Calculated properties

Ba4Y2Fe2O11 (space group Pmc21), (010)-oriented surface, outermost layer O, subsurface 2 O | r²SCAN+U | moment within spheres of topmost atoms (Fe): 3.08 μB
Ba2Bi (space group I4/mmm), (101)-oriented surface, outermost layer Ba, subsurface Ba and Bi and, on the other side, outermost layer Ba, subsurface Bi | r²SCAN+rVV10 | mean surface energy: 0.52 J/m² | mean tensile surface stress averaged over directions: 0.6 N/m
HoFe2Ge2 (space group I4/mmm), (101)-oriented surface, outermost layer a half-occupied layer of Ho, subsurface Fe | r2SCAN | surface energy: 1.68 J/m2
TiGe2O6 (space group C2/c), Ti_i | HSE06 | transition level above valence band (+4/+3): 1.78 eV | transition level below conduction band (+4/+3): 3.34 eV | transition level above valence band (+3/+2): 3.88 eV | transition level below conduction band (+3/+2): 1.25 eV